DFT results

## HfZr2S6 [P-3m1], +1.5% shear strain between [1-100] and [11-20]
rev-vdW-DF2 results
reciprocal of the direction-averaged inverse hole effective mass: 0.697 m_0
E_strain: 0.893 meV/atom
shear stress: 0.841 GPa

## rock-salt CaSe [Fm-3m]
DFT (r2SCAN) results
reciprocal of the direction-averaged inverse hole effective mass: 0.433 m_0

## GeSi4C5 [I-4m2]
DFT (r2SCAN) results
reciprocal of the direction-averaged inverse hole effective mass: 0.450 m_0

## tetragonal Y2O3 [P-42_1c], +2.4% biaxial strain in the (110) plane
TPSS results
remark: doubtful
reciprocal of the direction-averaged inverse hole effective mass: 2.896 m_0